According to MS2, beta-tin nitride has an average electron effective mass of 0.08 m₀.
At the DFT (PBEsol) level, V2O5 (C2/m) (on the lattice of Nb2O5) (remark: doubtful) shows an average electron effective mass of 1.64 m₀.
According to DFT (PBEsol), Mg3Zn4O7 (Imm2) has an average electron effective mass of 0.25 m₀.
At the r2SCAN meta-GGA level, monoclinic Al₂Ga₂GeO₈ (C2/m, no. 12) shows an average electron effective mass of 0.34 m₀.
At the r2SCAN meta-GGA level, a 2D form of cadmium chloride shows an average electron effective mass of 0.47 m₀.
According to DFT (PBE), trigonal Al₅Sc₂BN₈ (P3m1, no. 156) (remark: doubtful) has an average electron effective mass of 1.08 m₀.
According to r2SCAN meta-GGA, monoclinic NbTaY₂O₈ (C2, no. 5) (+0.75% [001] uniaxial strain) has an average electron effective mass of 3.41 m₀.
At the DFT (PBEsol) level, tetragonal TiPbSr₂O₆ (P4/mmm, no. 123) shows an average electron effective mass of 0.21 m₀.